Simulation summary

Rh6PtCu (C2/m) by r²SCAN -> spectral width of the hyperbolic regime 0.00 eV, interband ε2 averaged over 800–2500 nm 135
C14H19NO (Pc) by r2SCAN+rVV10 -> bulk modulus K 13 GPa
CeNi5 (P6/mmm) by r²SCAN -> interband imaginary permittivity ε″ at 0.5 eV 75, interband imaginary permittivity ε″ at 0.75 eV 65, interband imaginary permittivity ε″ at 1 eV 70, interband imaginary permittivity ε″ at 1.25 eV 51, interband imaginary permittivity ε″ at 1.5 eV 37, interband imaginary permittivity ε″ at 2 eV 26
trigonal Sr3Fe2IrO9 (No. 164) by HSE -> theoretical electronic band gap 1.6 eV
cubic NbMnRuAl (No. 216) by r²SCAN -> interband imaginary permittivity ε″ at 0.5 eV 60, interband imaginary permittivity ε″ at 0.75 eV 49, interband imaginary permittivity ε″ at 1 eV 29, interband imaginary permittivity ε″ at 1.25 eV 21, interband imaginary permittivity ε″ at 1.5 eV 25, interband imaginary permittivity ε″ at 2 eV 23
hexagonal SrPtTe (No. 194) by r2SCAN+rVV10 -> Fermi-level DOS including spin-orbit effects 0.04 per eV per atom
cubic Li4Cu3AcF12 (No. 204) by r2SCAN+U -> EFG Vzz (Li) 0.09 ×10²¹ V/m², EFG asymmetry (Li) 0.00, Li quadrupolar coupling constant CQ (absolute value) 0.085 MHz, highest Li NQR frequency 0.042 MHz, EFG Vzz (Cu) -7.74 ×10²¹ V/m², EFG asymmetry (Cu) 0.28
tetragonal ordered Y4Sn2.5Ge0.5 (No. 82) by r²SCAN -> elastic tensor component C11 138 GPa, elastic tensor component C12 29.6 GPa, elastic tensor component C13 29.0 GPa, elastic tensor component C33 130 GPa, elastic tensor component C44 30.1 GPa, elastic tensor component C66 34.7 GPa
monoclinic Tl(HF)2(AsF6)F2 (No. 14) by r2SCAN+rVV10 -> me* along a 0.51 mₑ, me*[010] 0.53 mₑ, out-of-plane (⊥ ab) electron effective mass m* 5.4 mₑ
monoclinic YScHg (No. 11) by r²SCAN -> slope of ln(magnetic moment) vs. ln(volume) 2.57, incompressibility K 69.2 GPa
orthorhombic Pd8AlGe2 (No. 71) by r²SCAN -> worst-axis resistivity scaling figure of merit ρ0 × λ 17.8 ×10⁻¹⁶ Ω m²
orthorhombic LiPaO3 (No. 62) by r2SCAN with spin–orbit coupling -> valence-band spin splitting Δv 0.00 meV, α (VB spin splitting) 0.00 eV Å, energy separation of the spin-split conduction bands 0.00 meV, conduction-band spin-splitting coefficient α 0.00 eV Å
hexagonal Sc3IrGa3Si2 (No. 189) by r²SCAN -> wavelength of the reflectance dip 500 nm, reflectivity at the bottom of the spectral dip 45 %
La4In (I4/m) by r²SCAN (remark: metallic, and in good metals electrons carry most of the heat) -> B/G ratio 1.84, longitudinal acoustic velocity 3.06 km s⁻¹, transverse elastic wave velocity vt 1.72 km s⁻¹, Debye-averaged speed of sound 1.91 km s⁻¹, Debye characteristic temperature 177 K, κph,min 0.35 W m-1 K-1
LiTlPbF4 (P21/m) by r²SCAN -> ΔHf -2.5 eV per atom
tetragonal Mg2Ru5GeB2 (No. 127) by r²SCAN -> 2p-projected electron count per B site in the occupied bands 2.5, centre of gravity of the occupied B 2p states with respect to the Fermi energy -4.19 eV